First-principles data

Compound; Space group; System; expt.; Method; Result
B1 AlN; -; +2% biaxial strain in the (111) plane; unstrained AlN (P63mc): electronic permittivity = 4.6, refractive index = 2.15 (infrared); DFT (PBE); "average high-frequency dielectric constant 5.183; long-wavelength refractive index n∞ averaged over polarisation directions 2.277; optical birefringence (extraordinary minus ordinary) -0.032"
TaTiAl2; I4/mmm, no. 139; -; -; r2SCAN meta-GGA; "density of states within about 0.2 eV of the Fermi energy 0.568 states/eV per atom; average electron speed at the Fermi level 4.207 10⁵ m/s"